Simulation summary

[optB88-vdW] Au2Ga2SbBi3 (space group No. 6) (remark: doubtful): density of states within about 0.2 eV of the Fermi energy = 0.434 states/eV per atom